Formula, Symmetry, System, Method, Cell volume per atom [A^3/atom]
AlGaB2N4, "Amm2, #38", -1% uniaxial strain along [001], DFT (PBEsol), 8.2